Calculated properties

Pb2SnTiO6 (space group Imm2) / GGA-PBEsol / harmonic average of the effective mass of holes over crystal directions: 0.629 m_e
Ge3SiO8 (space group R-3), -1.6% uniaxial strain along [1-100] / PBE+D3(BJ) / harmonic average of the effective mass of holes over crystal directions: 0.950 m_e
Ge3Si3N8 (space group Pm, no. 6), (001) in-plane biaxial strain of +2.25%, no out-of-plane cell relaxation / revPBE / harmonic average of the effective mass of holes over crystal directions: 1.191 m_e
La4Y2O9 (space group C2/m, no. 12) / GGA-PBE (remark: doubtful) / harmonic average of the effective mass of holes over crystal directions: 1.360 m_e
CdHgI4 (space group P-4m2, no. 115) / vdW-DF / harmonic average of the effective mass of holes over crystal directions: 0.897 m_e / GH: 3.71 GPa / isotropic Young's modulus in the Voigt–Reuss–Hill (VRH) scheme: 9.97 GPa / elastic stiffness constant C11: 25.13 GPa / elastic stiffness constant C12: 2.48 GPa
galena (PbS), uniaxial [001] strain of +1.6% / PW91 / harmonic average of the effective mass of holes over crystal directions: 0.143 m_e [observed: unstrained PbS (Fm-3m): hole mass 0.1 m_e]
Hf2ZrS5Se (space group P3m1, no. 156), biaxial ε∥ = -1.5%, (0001) plane / r²SCAN+D3(BJ) / harmonic average of the effective mass of holes over crystal directions: 0.321 m_e / ΔE vs. the undeformed cell: 5.915 meV atom⁻¹ / average in-plane stress (tensile positive): -2.729 GPa
Zn4SnSiO8 (space group I-4), on the lattice of Zn4GeSiO8 / GGA-PBEsol (remark: doubtful) / harmonic average of the effective mass of holes over crystal directions: 4.203 m_e
Zn2SnGeN4 (space group Pc), -0.75% uniaxial strain along [001] / LDA (remark: doubtful: the differences between the cells may be largely numerical noise or rounding) / harmonic average of the effective mass of holes over crystal directions: 0.297 m_e
InGaAl2N4 (space group P3m1, no. 156), biaxial ε∥ = -1%, (11-20) plane / GGA-PBEsol / harmonic average of the effective mass of holes over crystal directions: 0.752 m_e / ΔE vs. the undeformed cell: 2.777 meV atom⁻¹ / average in-plane stress (tensile positive): -3.492 GPa
InGaO3 (space group Cm, no. 8) / GGA-PBEsol (remark: doubtful) / harmonic average of the effective mass of holes over crystal directions: 3.106 m_e
wurtzite MgO (space group P63mc, no. 186), biaxial ε∥ = +2%, (11-20) plane / GGA-PBEsol / harmonic average of the effective mass of holes over crystal directions: 0.985 m_e / ΔE vs. the undeformed cell: 4.525 meV atom⁻¹ / average in-plane stress (tensile positive): 3.261 GPa
rhombohedral perovskite LaAlO3, biaxial ε∥ = +1.6%, (0001) plane / GGA-PBE (remark: doubtful) / harmonic average of the effective mass of holes over crystal directions: 1.070 m_e
LaBiAl2O6 (space group P42/mcm, no. 132), pressure: 8 GPa / r²SCAN / harmonic average of the effective mass of holes over crystal directions: 0.830 m_e
GaAlN2 (space group P3m1, no. 156), biaxial ε∥ = +2.4%, (0001) plane / GGA-PBE / harmonic average of the effective mass of holes over crystal directions: 0.593 m_e / ΔE vs. the undeformed cell: 16.01 meV atom⁻¹ / average in-plane stress (tensile positive): 9.293 GPa
NaAuBr2 (space group R-3m, no. 166), constrained to the AgAuBr2 lattice / GGA-PBEsol (remark: doubtful) / harmonic average of the effective mass of holes over crystal directions: 0.984 m_e
Cs2InBiF6 (space group Fm-3m, no. 225) / GGA-PBE / harmonic average of the effective mass of holes over crystal directions: 0.265 m_e
KLaSn2O6 (space group P4/mmm, no. 123) / GGA-PBE (remark: doubtful) / harmonic average of the effective mass of holes over crystal directions: 2.086 m_e
AlNbO4 (space group P-4m2, no. 115), pressure: 20 GPa / GGA-PBEsol (remark: doubtful) / harmonic average of the effective mass of holes over crystal directions: 1.145 m_e
Cu2GaScO4 (space group P-3m1, no. 164) / PBE+U / harmonic average of the effective mass of holes over crystal directions: 2.324 m_e
Cs2Ag2TiSe4 (space group P42/mcm, no. 132) / r²SCAN / harmonic average of the effective mass of holes over crystal directions: 0.521 m_e
CdSnGe2O7 (space group C2, no. 5), biaxial ε∥ = -1.6%, (001) plane / r²SCAN / harmonic average of the effective mass of holes over crystal directions: 2.251 m_e / ΔE vs. the undeformed cell: 3.808 meV atom⁻¹ / average in-plane stress (tensile positive): -2.759 GPa
Sn3GeSi2N8 (space group Pm, no. 6), biaxial ε∥ = +0.5%, (100) plane / GGA-PBE (remark: doubtful) / harmonic average of the effective mass of holes over crystal directions: 2.010 m_e
Ti2Pt2S7Se (space group Cm, no. 8) / GGA-PBE / harmonic average of the effective mass of holes over crystal directions: 1.431 m_e